At the a collision-limit estimate on PBE0-D3(BJ) level, the gas-phase reaction AgCl(PH3) → AgCl + PH3 (remark: not checked against measurements) shows a log10 of an upper bound on the high-pressure rate constant in s⁻¹ (200 °C) of 2.4, a log10 of an upper bound on the high-pressure rate constant in s⁻¹ (300 °C) of 5.0 and a log10 of an upper bound on the high-pressure rate constant in s⁻¹ (400 °C) of 6.8.
According to r2SCAN on r2SCAN+rVV10 geometries, a surface O atom (bonded to H and Ga, and to Hf of the adsorbate; donating an H bond to O; level with the adsorbate-free surface's top heavy atom; one of 3 alike) beside the adsorbed product of the step O-H* + HfCl4 → O-HfCl3* + HCl on GaN(0001) with H₂O adsorbed on a quarter of the first-layer Ga atoms and OH on all the others (coverage = 0.95/nm2) (remark: the slab has an unscreened polarization field; the surface is metastable, as it has a lower form; the product may have lower forms) has a Bader charge of O (ground state) of -1.33 e, a Bader charge of O (with the core hole, counting its charge) of -1.01 e and a range of the initial-state O 1s shifts over the like atoms (highest less lowest) of 0.41 eV.
At the PBEsol level, the La_Si substitution in the TiN(001)/amorphous SiO₂/TiN(001) sandwich containing 1.7 extra O per nm² (d = 2.9 Å from the electrode's outermost plane, interface 1, 1 N + 3 O coordination, 8.6×10¹³ cm^-2) (remark: one site in one model; the defect moves or rebonds away from this site) shows a number of Bader electrons that the electrode gains from the defect of -0.68 and a Bader charge of the La atom of 2.06 e.
At the r2SCAN+rVV10 level, a freestanding ZrO₂ membrane with (112) faces and 8 cation layers, derived from the tetragonal P42/nmc polymorph (orientation given for a 3.6 × 3.6 × 5.2 Å bulk cell, excess oxygen bound as peroxide, 1 O per 37 Å² cell on each surface) (remark: not checked against measurements; the k-mesh can miss a band edge) shows an ionisation energy (mean of both faces) of 6.65 eV, an electron affinity (mean of both faces) of 2.88 eV and a calculated band gap (counting any surface states) of 3.78 eV.
At the ωB97M-V//r2SCAN+rVV10 level, the etch step HBr(g) → Br (on 2 Sr) + H (on 1 O) (HBr splitting its H-Br bond, starting over Sr and O) on hydroxylated tetragonal SrTiO3(001), SrO-ended, with 3.3 OH that bridge two Sr and 3.3 lattice OH per nm² (cell area 1.21 nm²) (remark: not checked against measurements; the surface is metastable, as it has a lower form) shows a reaction energy (from the separated reactants to the product) of -2.23 eV and an energy of the same dissociation (from the separated reactants to its lowest product found, which may be bonded otherwise than in the equation) of -2.31 eV.
According to PBEsol ΔSCF on r2SCAN+rVV10 geometries, an O atom (in Cl2HHfO2; bonded to O and Hf; accepting an H bond from O) of the adsorbed product of the step O-HfCl3* + H2O2 → O-HfCl2(OOH)* + HCl (earlier: HfCl4 binds at O-H and loses Cl as HCl) on α-cristobalite SiO2(101) with 4.9 single silanols per nm² (coverage 0.61 per nm²) (remark: not checked against measurements; the product may have lower forms; less sure, as electrons probably drifted into a level that the hole pulls down) has a core-level O 1s binding-energy shift (relative to O bonded to H and O in gaseous H2O2) of -1.72 eV.
According to HSE06 on r2SCAN geometries, heavily arsenic-doped 3C-SiC (F-43m, doping concentration 3.0×10²¹ cm⁻³, 6.25% C-site substitution) (neutral dopants on a regular lattice, r2SCAN cell of the dopant-free crystal, SOC off) (remark: not checked against measurements) has a band velocity relative to the undoped band's (corrected for the array's band folding, at the Fermi surface) of 1.06, a spectral weight kept by the unfolded band (at the Fermi surface) of 81 %, a share of the band on As (at the Fermi surface) of 5.1 % and a share of the band on the replaced atom before doping (at the Fermi surface) of 1.5 %.
According to scalar-relativistic CCSD(T), an isolated pair of neutral H atoms (lowest electronic state found, relative to the separate atoms) (remark: not checked against measurements) has an interaction energy (0.05 Å apart) of 237.1 eV, an interaction energy (0.07 Å apart) of 155.4 eV, an interaction energy (0.1 Å apart) of 94.82 eV, an interaction energy (0.125 Å apart) of 67.10 eV, an interaction energy (0.15 Å apart) of 49.05 eV and an interaction energy (0.2 Å apart) of 27.44 eV.
At the r2SCAN-D4//PBE0-D3(BJ) level, the gas-phase reaction SiH3(NMe2) + HF → SiH2F(NMe2) + H2 (remark: not checked against measurements; the barrier from the reactants' complex may be much higher) shows an activation enthalpy at 298 K (one step, from separated reactants) of 81.7 kJ/mol.
According to LDA on r2SCAN+rVV10 geometries, free-standing TiO₂ in the rutile structure (P42/mnm, (110) slab, thickness = 4 cation layers) (2×1 surface unit cell, area 38 Å², HF adsorbed on both sides, 4 on each) (remark: not checked against measurements; these methods wrongly put other TiO2 phases below rutile) has an energy relative to the bulk rutile (P42/mnm) phase and free HF at 0 K of -378.9 meV per cation.
At the r²SCAN level, an In atom (bonded to 4 O; to 5 O without the defect; 2.44 Å from the defect) at an O vacancy holding one H (charge +1; as H on metal; the missing O was bonded to 1 In, 2 Ga and 1 Zn; nearest metals Ga at 2.0 Å, Ga at 2.0 Å, Zn at 2.1 Å, In at 2.4 Å and Zn at 3.7 Å) in a-InGaZnO₄ (low density, 5.24 g/cc) (remark: not checked against measurements; a learned potential made the glass; the structure isn't a minimum in HSE06; without the cell's charged background, about 0.2 eV higher per unit of positive charge; with the core hole its sign may differ) shows an initial-state In 1s binding-energy shift (relative to its element's mean in the defect-free film) of 0.30 eV and an initial-state In 1s binding-energy shift (relative to the same atom without the defect) of 0.33 eV.
According to HSE06, N-site Pt substitutional in a freestanding hexagonal BN sheet (remark: such sites, shapes and spins missed their lab check) has a net spin moment (charge -1) of 0.0 μB, a distance from the Pt atom to its nearest neighbour, B (charge -1) of 2.03 Å and a Bader charge of the Pt atom (charge -1) of -1.30 e.